Simulation summary

Q: What does PBE0-D3(BJ)//ωB97X-D3(BJ) give for dissociative electron attachment to gas-phase WOCl₂ yielding WOCl⁻ + Cl (remark: not checked against measurements; a ground state's spin is unsure)?
A: The reaction threshold energy from thermochemistry at 0 K is 2.99 eV.

Q: What does LAK + Boltzmann transport with a constant mean free path give for β1-Mg₃In (at the r2SCAN equilibrium geometry) (remark: not checked against measurements)?
A: The orbital MR (B ⊥ I, Bλ = 100 T nm, three-axis average) is 7.5 %, the orbital MR (B ⊥ I, Bλ = 1000 T nm, three-axis average) is 110 %, the orbital Δρ/ρ (B ∥ I, three-axis average, Bℓ = 100 T nm) is 4.3 % and the orbital Δρ/ρ (B ∥ I, three-axis average, Bℓ = 1000 T nm) is 50 %.

Q: What does r2SCAN give for glide on (011̄0) with slip vector 1/3[21̄1̄0] in titanium disilicide (P6₂22, hexagonal) (interplanar spacing 0.66 Å at the slip plane) (remark: not checked against measurements)?
A: The unstable stacking energy, atoms relaxed only perpendicular to the fault plane is 2146 mJ/m², the position of the unstable stacking fault as a fraction of the slip vector (normal relaxation only) is 0.31 and the maximum restoring stress, relaxation along the plane normal only is 28.32 GPa.

Q: What does r2SCAN+rVV10//rev-vdW-DF2 give for MoBr₂* dissociation to MoBr* + Br* at the (111) surface of molybdenum (remark: this method puts whole depositions too far uphill)?
A: The ΔrE for separately adsorbed species is -0.19 eV.

Task: estimate the ωB97M-V/SMD//B3LYP-D4 result for the first transition state in the aqueous cleavage of the Si-Si bond of SiH(OH)2-SiH3 (a cluster model of silicon) by HF (3 further explicit waters, etchant at 1 mol/L, associative path; at this point: Si-F forms and H transfer).
Answer: Wiberg index of the scissile Si–Si bond to the leaving group 0.93, IAO-derived charge of the silicon center 1.24 e, leaving-silicon IAO charge 0.31 e and Wiberg bond order (WBO) of the forming silicon–fluorine bond 0.20

Task: estimate the PBEsol + Boltzmann transport with a constant mean free path result for RuAl₂ (I4/mmm, tetragonal) (at the r2SCAN equilibrium geometry) (remark: the same calculation in r2SCAN missed its lab check; its Fermi surface is small, so slight doping could change this greatly; it has a gap, or nearly one, in some functional, so may be no metal).
Answer: initial slope dρ_H/dB of the ordinary Hall resistivity for B ∥ a at 295 K (negative if electron-like) 52.0 ×10⁻¹⁰ m³/C, low-field ordinary Hall coefficient RH at 295 K for B ∥ c -11.9 ×10⁻¹⁰ m³/C and direction-averaged initial slope dρ_H/dB of the ordinary Hall resistivity at 295 K (negative if electron-like) 30.7 ×10⁻¹⁰ m³/C

Q: What does LC-ωPBE-D3(BJ)/SMD//B3LYP-D4 give for the process Si(NH₂)₂(SiH₃)(NHSiH₃) + H₂O → SiH₃(NH₂) + Si(OH)(NH₂)₂(SiH₃) in the aqueous phase (1 molar in pure water, molecules treated as undissociated, explicit solvent omitted) (remark: checked against only a few measurements)?
A: The ΔG at 25 °C is -34.8 kJ mol⁻¹.

Task: estimate the r2SCAN+rVV10 result for one molecule of CH₄ on a freestanding graphene monolayer missing one six-membered ring, with one hydrogen atom on each of the 6 pore-edge atoms (translocation transition state).
Answer: COM–sheet midplane separation 0.28 Å, COM-to-defect-center distance projected onto the sheet plane 0.14 Å, molecular Bader charge 0.02 e, shortest distance from the molecule's H to the sheet's H 1.59 Å, distance between the closest pair of molecule C and sheet H atoms 2.06 Å and longest C-H bond length in the molecule 1.087 Å

Q: What does PBEsol ΔSCF on r2SCAN+rVV10 geometries give for a C atom (bonded to H and 2 C; C-C 1.41 Å; one of 3 alike) of intact adsorbed MgCp2 on a-Al₂O₃ (7.2 OH/nm²) (adsorbed at an areal density of 0.90/nm²) (remark: not checked against measurements; one small patch, and a learned potential made the glass; the surface is metastable, as it has a lower form; partly dissociated, with a bond stretched by over 18%; a bond of the surface opens)?
A: The C 1s XPS chemical shift vs. C bonded to H, 2 C and Mg in gaseous Cp2Mg is -2.14 eV.

Task: estimate the r2SCAN result for tantalum(III) nitride (P6̄m2, hexagonal) (WC-type phase, hydrostatically compressed to 8 GPa, then stretched along [21̄1̄0], other stresses kept at their preload values, stress and strain measured from the preloaded state) (remark: not checked against measurements).
Answer: theoretical tensile strength, taken at the first true-stress peak 70.9 GPa and engineering strain corresponding to the ideal tensile strength 22.5 %

Q: What does r2SCAN-D4//PBE0-D3(BJ) give for the gas-phase reaction SnH3F → SnH2 + HF (remark: not checked against measurements)?
A: The ΔH_rxn at 298 K is 146.1 kJ mol⁻¹.

Q: What does r2SCAN-D4//PBE0-D3(BJ) give for the gas-phase reaction SnMe3(OEt) → SnMe3 + OEt (remark: not checked against measurements)?
A: The BDE at 298 K is 317.1 kJ mol⁻¹.

Q: What does LC-ωPBE-D3(BJ)/SMD//B3LYP-D4 give for the rupture of the Si–N linkage upon HF₂⁻ attack on Si(NH₂)F₂–NH₂ (a molecular model of silicon nitride) in aqueous media (3 additional explicit H₂O, etchant at 1 mol L⁻¹, associative reaction path) (remark: this method missed its lab check; the change with temperature is unreliable; ωB97M-V's Si-N barriers are far below those from measured etch rates)?
A: The log10(k_Eyring/s⁻¹) per bond at 80 °C with 1 mol/L etchant is 5.0.

Q: What does r2SCAN give for vacancy-mediated Fe diffusion in nickel monosilicide (Pnma, orthorhombic) (substitutional on the Ni site, paired with a Ni vacancy, b < a < c setting) (remark: this method missed its lab check; an upper bound)?
A: The Ea for diffusion at constant cv is 2.44 eV.

Task: estimate the r2SCAN+rVV10 result for a rearranged form of fluorinated wurtzite ZnO(10-10), with F, after adsorbing 3.0 HF per nm² (1.34 nm² cell) (remark: a rebuilt layer, which a real surface needn't reach).
Answer: mean QTAIM charge of added fluorine bonded to 3 neighbouring Zn, with at least one such neighbour more than 0.6 Å above it -0.79 e and average F-Zn bond length for added F bonded to 3 Zn (at least one of them more than 0.6 Å above the F) 2.057 Å

Q: What does RPBE give for titanium(III) nitride (Fm3̄m, cubic) (triaxial tension, σ1 = σ2 = σ3) (remark: not checked against measurements; in r2SCAN an instability sets in before the peak)?
A: The ideal hydrostatic tensile strength (first maximum of the true stress) is 44.1 GPa and the mean linear engineering strain corresponding to the ideal strength is 16 %.

Q: What does dielectric-dependent range-separated hybrid r2SCAN give for the S adatom on freestanding monolayer 2H-MoS₂ under 2% biaxial tensile strain?
A: The charge state with the lowest formation energy at midgap EF is 0.00 e and the exclusively stable charge state is 0.00 e.

Q: What does scalar-relativistic CCSD(T) give for a two-atom system of uncharged Fe and Nb in free space (head-on impact, CM-frame energies, lowest electronic state obtained) (remark: not checked against measurements; less sure, as one determinant describes the pair poorly)?
A: The distance of closest approach r0 at E = 1 eV is 1.547 Å, the distance of closest approach r0 at E = 3 eV is 1.484 Å, the distance of closest approach r0 at E = 10 eV is 1.359 Å and the distance of closest approach r0 at E = 30 eV is 1.199 Å.

Task: estimate the PBEsol result for rutile TiO2 with 2 Sc for Ti and 1 O vacancy in 8 formula units (lowest arrangement found, (110) film at 0% biaxial strain, space group Imm2, the ideal rutile cell's axes a ≤ b, single domain at 0 K and fixed strain) (remark: the same calculation in r2SCAN+rVV10 missed its lab check; for one orientation of the dopants; undoped rutile TiO2 comes out much too soft).
Answer: static relative permittivity εr (lowest principal value) 19.2, middle principal value of the diagonalised static permittivity tensor 41.3 and maximum static dielectric eigenvalue ε_max 59.4

Task: estimate the rev-vdW-DF2//r2SCAN+rVV10 result for the reaction Al(py)2* + 3 F* → AlF3(py)2(g) (py = pyridine) at the added Al atom (originally bonded to 5 F) on α-AlF3(01-12) with one added AlF3 unit (1.92 nm² cell) (remark: not checked against measurements; a state may be metastable; crowded by its periodic images).
Answer: desorption energy (E_des) of the etch product 3.21 eV

Task: estimate the ωB97M-V//ωB97X-D3(BJ) result for gaseous AlH3(NCMe) (name: (acetonitrile)trihydridoaluminium) (remark: not checked against measurements).
Answer: first vertical ionization energy 9.65 eV, adiabatic ionisation potential (AIP) 8.49 eV, EA (adiabatic) 0.49 eV and anion vertical electron detachment energy (VEDE) 2.02 eV

Task: estimate the LDA result for perovskite (SrTiO₃)_8 containing 4 Sr-site La and 4 Ti-site Sc (P1, one SQS, σij = 0, pseudocubic frame with a ≤ b ≤ c) (remark: the same calculation in r2SCAN+rVV10 missed its lab check; the cell is polar, so this may be a frozen ferroelectric's response; omits the quantum motion that keeps real SrTiO3 non-polar).
Answer: polar soft-mode frequency ωSM along a 136 cm⁻¹, soft-mode wavenumber along b 65 cm⁻¹, soft phonon frequency for polarization along c 148 cm⁻¹, soft-mode fraction of the ionic dielectric constant along a 0.10, b-axis soft-mode contribution normalized to the b-axis ionic dielectric constant 0.12 and soft-mode fraction of the ionic dielectric tensor component ε_ion,cc 0.17

Q: What does LAK on r2SCAN geometries give for a Zn atom (bonded to 4 O; 3.09 Å from the defect) at interstitial H (charge -1; as H on metal; nearest metals Zn at 1.6 Å, Zn at 1.7 Å, Zn at 2.9 Å, Zn at 3.1 Å and In at 3.3 Å) in low-density a-InGaZnO₄ (ρ = 5.53 g/cm³) (remark: such values missed their lab check; a learned potential made the glass; usually not the lowest form at this charge)?
A: The nuclear quadrupole coupling constant C_Q of ⁶⁷Zn is 22.4 MHz.

Task: estimate the r2SCAN result for an In atom (bonded to 5 O; 3.78 Å from the defect) at interstitial H (charge -1; as a hydroxyl; nearest metals Zn at 2.5 Å, In at 2.7 Å, Zn at 2.7 Å, In at 3.0 Å and Ga at 3.1 Å) in amorphous phase of In-Ga-Zn-O with 2:2:1 cation stoichiometry (remark: such values missed their lab check, which had only other elements; a learned potential made the glass; metals trap two of the electrons, and in HSE06 such forms are almost never as stable as charge +1).
Answer: ¹¹⁵In quadrupolar coupling constant C_Q 97 MHz and EFG tensor asymmetry 0.80

Q: What does r2SCAN give for O_i in a-In-Ga-Zn-O (In:Ga:Zn = 10:1:1) (charge state -1, O–Ga bond length 1.88 Å, O–In bond lengths 2.09 and 2.10 Å) (remark: a learned potential made the glass)?
A: The Bader charge on that O atom is -1.29 e.

Task: estimate the r2SCAN+rVV10 result for a ferroelectric o-phase (Pca21) Hf₀.₅Zr₀.₅O₂ (001) layer between two grounded W (110) contacts (8 cation planes thick, ordered alloy, bcc W strained to fit the film, abrupt single-domain model, polarization counted from cubic fluorite, with 1/6 O added for each outermost cation at its top interface, polarized toward the top interface, planes counted from the interface that the polarization points away from) (remark: not checked against measurements).
Answer: electronic density of states D(EF) in cation layer 7 0.0076 per eV per cation and electronic density of states D(EF) in cation layer 8 0.18 per eV per cation

Task: estimate the r2SCAN-D4//PBE0-D3(BJ) result for the gas-phase reaction Al(CH3CH(CH2)CH3)2(MeCp) → Al(CH3CH(CH2)CH3)(MeCp)(CH3) + CH3CHCH2 (remark: the same calculation in ωB97M-V missed its lab check on main-group barriers; a bond opens before this saddle, over an unknown barrier).
Answer: enthalpy of activation at 298 K for a single step 151.8 kJ mol⁻¹

Q: What does r2SCAN-D4//ωB97X-D3(BJ) give for the gas-phase ligand exchange Ru(EtCp)2 + AlH3 → RuH(EtCp) + AlH2(EtCp) (remark: not checked against measurements)?
A: The 298 K enthalpy of the transition structure for elementary step 1 of 2 on the singlet PES relative to infinitely separated reactants is 49.4 kJ mol⁻¹.

Task: estimate the PBEsol on HSE06 geometries result for substitutional P on the Ge site adjacent to a vacant Si site in zinc-blende SiGe (F4̄3m, cubic) (an ordered alloy, charge 0, spin 1/2, about Cs symmetry, nucleus: P with 3 Si at 2.30 Å, part of the defect, 3.86 Å from the atom with the most spin).
Answer: spin density integrated over the atom's Voronoi cell 0.010 electrons

Task: estimate the r2SCAN+rVV10 result for the reaction Ta(NtBu)(NMe2)3 → C10H26N4Ta* + H* (by C-H scission; Ta(NtBu)(NMe2)3 = (tert-butylimido)tris(dimethylamido)tantalum) on clean W(110) (1.13 nm² surface unit cell).
Answer: C–H separation at the saddle point for the bond that breaks 1.29 Å, TS imaginary frequency (lower bound) 665 cm⁻¹ and ZPE correction to ETS (reference: separated reactants) -0.19 eV

Task: estimate the DD-RSH-CAM result for Bi on W's site in 2H-WSe2 (P63/mmc) (remark: a charge may not be stable; this method missed its lab check).
Answer: most positive stable charge 1 e and q_min (lowest stable charge state) -2 e

Q: What does r2SCAN give for P trapped at a vacancy of Ni in NiAl (Pm-3m) (P next to 8 Al and 6 Ni, including the vacancy's formation, P taken from P2 gas, removed Ni referred to the pure element) (remark: not checked against measurements)?
A: The solution energy without ZPE correction is 1.29 eV and the solution energy E_sol including zero-point energy is 1.31 eV.